Cd₆MgSe₃Te₄ in R3m was studied in r²SCAN, where its theoretical smallest direct gap equals 0.717 eV.
LaCaCu2Ga2 in P-3m1 was studied in LDA, where its density of states within about 0.2 eV of the Fermi level equals 0.869 states/eV per atom.
ordered Mg₀.₅Cd₀.₂₅Zn₀.₂₅O in R3m (+3% uniaxial strain along [0001], other dimensions held) was studied in HSE06, where its theoretical band gap equals 2.82 eV.
Within GGA-PBEsol, Ca₂Cu₄O₃Se in Cm is found to have a lowest optical phonon at the zone centre (negative if imaginary) of 61.16 cm⁻¹.
Within BEEF-vdW, CSi₂Sn in Fmm2 (-3% biaxial strain in the (010) plane) is found to have a volume of 18.3 Å³/atom.
Hf₂PtV in P4/mmm was studied in rev-vdW-DF2, where its volume equals 17.6 Å³/atom.
Within LDA, CaIn₂O₆Sn in R3 is found to have an electron effective mass of 0.24 m_e.
Sc5C3N in P63mc was studied in GGA-PBEsol (remark: doubtful: differences from other cells or methods may come from unequal k-meshes, smearings or other settings), where its lowest optical phonon at the zone centre (negative if imaginary) equals 34.51 cm⁻¹.
ordered In₀.₂Ga₀.₂Al₀.₆As in Imm2 was studied in r²SCAN, where its hole mass (harmonic mean over directions) equals 0.231 m_e, its shear modulus (Hill average) equals 41.55 GPa, its Young's modulus (Hill average) equals 104.4 GPa, its Poisson's ratio (Hill average) equals 0.257 and its Vickers hardness (empirical estimate) equals 6.274 GPa.
La4S2TeSeH4 in C2/m (+2.4% biaxial strain in the (001) plane, other dimensions held) was studied in HSE06, where its theoretical band gap equals 2.81 eV.
C₆Si₅Sn in C222 was studied in PET-OMAD-S (machine-learned potential), where its shear modulus (Hill average) equals 148.5 GPa, its Young's modulus (Hill average) equals 356.7 GPa, its Poisson's ratio (Hill average) equals 0.201, its Vickers hardness (empirical estimate) equals 22.42 GPa, its longitudinal speed of sound in a polycrystal equals 9.824 km/s and its transverse speed of sound in a polycrystal equals 6.009 km/s.
CuMnP₄ in P2/m was studied in GGA-PBEsol, where its formation energy equals -0.33 eV/atom.
Within HSE06, C₄Si₂TiW in P3m1 is found to have a volume of 11.6 Å³/atom.
F₆GeLi₂ in P3̄1m was studied in optB86b-vdW, where its theoretical band gap equals 5.78 eV.
Within rVV10, GeS in P2₁/m is found to have a lattice constant a of 4.244 Å, a lattice constant b of 3.795 Å, a lattice constant c of 5.708 Å, a density of 3.969 g/cm³, a mean distance to the nearest neighbour of 2.509 Å and a β of the conventional cell of 107.7 °. Experimentally, GeS (amorphous) has a density of 3.31 g/cm³ (freshly precipitated powder).
Within GGA-PBEsol, As₄BeGe₂Zn in I4̄ (+1% uniaxial strain along [110]) is found to have a volume of 21.0 Å³/atom.
Within AM05, Al₂CuSe₄ in I4̄2m is found to have a formation energy of -0.57 eV/atom.
Ba₂S₄Si in P2₁/m was studied in GGA-PBEsol, where its volume equals 26.0 Å³/atom.
Within rev-vdW-DF2, rocksalt SSc in Fm3̄m (-2.25% uniaxial strain along [001], other dimensions held) (remark: without LO-TO splitting) is found to have a highest zone-center phonon of 370 cm-1.
Within r²SCAN, Co₈Pd in I4/mmm is found to have a lattice constant a of 7.587 Å, a lattice constant c of 3.549 Å, a density of 9.396 g/cm³, a mean distance to the nearest neighbour of 2.454 Å, a shortest distance from Pd to its first shell of neighbours of 2.566 Å and a longest distance from Pd to its first shell of neighbours of 2.567 Å.
ordered CdBe₂S₂.₅Se₀.₅ in R3m was studied in PBE0 (remark: without LO-TO splitting), where its highest zone-center phonon equals 654 cm-1.
Within HSE06, HfNb2CN2 in I4mm is found to have a formation energy of -1.21 eV/atom.
rutile SnO2 in P42/mnm (+1.5% biaxial strain in the (100) plane) was studied in HSE06, where its lattice constant c equals 3.236 Å, its density equals 6.868 g/cm³, its mean distance to the nearest neighbour equals 2.059 Å, its shortest distance from O to its first shell of neighbours equals 2.059 Å, its longest distance from O to its first shell of neighbours equals 2.074 Å and its strain normal to the (100) plane equals -1.890 %. When unstrained SnO2 (P42/mnm) is measured, the density is 6.99 g/cm³. When unstrained SnO2 (rutile, P42/mnm) is measured, a = 4.737, c = 3.186 Å (low temperature).
full-Heusler AlCo₂Mn (+1.6% biaxial strain in the (001) plane, other dimensions held) was studied in WC, where its density of states within about 0.2 eV of the Fermi level equals 0.585 states/eV per atom, its mean Fermi velocity equals 1.603 10⁵ m/s, its spin polarisation near the Fermi level equals 75.47 % and its largest spin moment on one atom equals 2.624 μB.
Within r2SCAN+SOC, Ag₄AuSn in C2 is found to have a volume of 18.2 Å³/atom.
CuZnIn2 in P63/mmc (on the lattice of IrZnIn2) was studied in optB88-vdW (remark: doubtful), where its density of states within about 0.2 eV of the Fermi level equals 0.288 states/eV per atom.
Sr3CaCl4Br4 in Cm was studied in GGA-PBEsol, where its electron effective mass equals 0.36 m_e.
wurtzite CdSe in P6₃mc was studied in optB86b-vdW, where its theoretical band gap equals 0.50 eV. Measurements on CdSe (P63mc) find a band gap of 1.7 eV (hexagonal).
Within r²SCAN, ZrTiSn in P4/nmm is found to have a volume of 21.0 Å³/atom.
BeTe₃Zn₂ in P3m1 was studied in GGA-PBEsol, where its lowest optical phonon at the zone centre (negative if imaginary) equals 37.76 cm⁻¹.
Within SCAN+rVV10, AsCa₂ in I4/mmm is found to have a density of states within about 0.4 eV of the Fermi level of 0.222 states/eV per atom.
Ca2Rh2Hg in Immm was studied in r²SCAN, where its formation energy equals -0.46 eV/atom.